Simulation summary

Calculations on a CaSnO3/KTaO3 heterostructure, strained to KTa0.75Nb0.25O3 (001) with a dielectric-dependent hybrid + SOC yield a hole barrier from the first layer into the second of -0.608 eV, a computed first layer's gap of 4.821 eV and a computed second layer's gap of 3.772 eV.